Calculated properties

P21/c HfO2 co-doped with 3.12% Al on the cation sublattice and 1.56% H on the anion sublattice, 0 GPa, Hf31AlO63H quasirandom supercell, single configuration | r2SCAN (remark: not checked against measurements) | pseudocubic short-axis length: 5.112 Å | intermediate axis length of the pseudocubic unit cell: 5.163 Å | pseudocubic long-axis length: 5.302 Å